Computed values

crystal, symmetry, functional, result
BiNbO4, I41/a, DFT-r2SCAN, average high-frequency dielectric constant 5.825; direction-averaged n(0) 2.413; linear birefringence (e-ray index minus o-ray index) -0.129
monoclinic NaAlSe2, "C2, monoclinic", DFT-r2SCAN, hole eff. mass (directional harmonic avg.) 1.590 m0